Simulation summary

- gas-phase reaction GaMe2(OiPr) + NH3 → GaMe(NH2)(OiPr) + CH4: PBE0-D3(BJ) absolute value of the TS imaginary frequency 1513 1/cm, length of the N-H bond being cleaved at the first-order saddle point 1.335 Å, length of the Ga-C bond being cleaved at the first-order saddle point 2.251 Å, interatomic distance between carbon and hydrogen in the transition state, for the bond that forms 1.415 Å, interatomic distance between gallium and nitrogen in the transition state, for the bond that forms 1.963 Å